## Al6 S1 Se3 Te2, two-dimensional crystal
HSE06+D3(BJ) results
calculated electronic band gap: 2.69 eV

## HfTiGe2Si2 in F222, (110) surface, 8.6 Å film
DFT (PBEsol) results
E_vac − E_F: 4.07 eV

## Heusler Co2MnGa in Fm-3m
DFT (PBEsol) results
magnetic moment: 1.03 Bohr magnetons per atom
experimental value: saturation moment per atom = 1.01 μB (cubic Heusler)

## hexagonal-diamond Ge(0001) surface, 13.2 Å film, hydrogen-capped
vdW-DF-cx results
electron affinity: 4.19 eV